the gas-phase ligand exchange BBr3 + SiH2Cl2 → BBr2Cl + SiH2BrCl by transition-state theory with Eckart tunneling on CCSD(T)//ωB97X-D3(BJ) (remark: not checked against measurements; its basis overbinds saddles with such heavy atoms, so the barrier is probably too low) => log10 of the rate constant in cm³ molecule⁻¹ s⁻¹ (100 °C, high-pressure limit) -31.0, log10 of the rate constant in cm³ molecule⁻¹ s⁻¹ (200 °C, high-pressure limit) -27.6, log10 of the rate constant in cm³ molecule⁻¹ s⁻¹ (300 °C, high-pressure limit) -25.3, log10 of the rate constant in cm³ molecule⁻¹ s⁻¹ (400 °C, high-pressure limit) -23.7
protolytic elimination of CH4 from AlH(CH3)2 + HI to form AlH(CH3)I in the gas phase by transition-state theory with Eckart tunneling on PW6B95-D3(BJ)//ωB97X-D3(BJ) (remark: the same calculation in ωB97M-V missed its lab check on rates) => log10 of the rate constant in cm³ molecule⁻¹ s⁻¹ (100 °C, high-pressure limit) -13.7, log10 of the rate constant in cm³ molecule⁻¹ s⁻¹ (200 °C, high-pressure limit) -13.5, log10 of the rate constant in cm³ molecule⁻¹ s⁻¹ (300 °C, high-pressure limit) -13.3, log10 of the rate constant in cm³ molecule⁻¹ s⁻¹ (400 °C, high-pressure limit) -13.2
protolytic elimination of HCl from MoOCl3 + HI to form MoOCl2I in the gas phase by transition-state theory with Eckart tunneling on r²SCAN-D4//ωB97X-D3(BJ) (remark: the same calculation in ωB97M-V missed its lab check on rates) => log10 of the rate constant in cm³ molecule⁻¹ s⁻¹ (100 °C, high-pressure limit) -12.2, log10 of the rate constant in cm³ molecule⁻¹ s⁻¹ (200 °C, high-pressure limit) -12.5, log10 of the rate constant in cm³ molecule⁻¹ s⁻¹ (300 °C, high-pressure limit) -12.7, log10 of the rate constant in cm³ molecule⁻¹ s⁻¹ (400 °C, high-pressure limit) -12.7
the gas-phase oxygen transfer RuO4 + CO → RuO3 + CO2 by transition-state theory with Eckart tunneling on PW6B95-D3(BJ)//ωB97X-D3(BJ) (remark: the same calculation in ωB97M-V missed its lab check on rates; spin-contaminated; a far lower saddle may exist) => log10 of the rate constant in cm³ molecule⁻¹ s⁻¹ (100 °C, high-pressure limit) -25.8, log10 of the rate constant in cm³ molecule⁻¹ s⁻¹ (200 °C, high-pressure limit) -22.9, log10 of the rate constant in cm³ molecule⁻¹ s⁻¹ (300 °C, high-pressure limit) -20.9, log10 of the rate constant in cm³ molecule⁻¹ s⁻¹ (400 °C, high-pressure limit) -19.5